rev-vdW-DF2 predicts that the Rh(CF3C(O)CC(CF3)O) surface species on the (211) facet of Rh has a maximum C–F bond distance in the adsorbate of 1.36 Å. rev-vdW-DF2 predicts that Al(hfac) adsorbed on Ir(111) (hfac: hexafluoroacetylacetonate) has a maximum C–F bond distance in the adsorbate of 1.37 Å. rev-vdW-DF2 predicts that Cu(hfac)(vtms) adsorbed on Cu(111) (hfac: hexafluoroacetylacetonate, vtms: vinyltrimethylsilane, SiC5H12) has a maximum C–F bond distance in the adsorbate of 1.36 Å.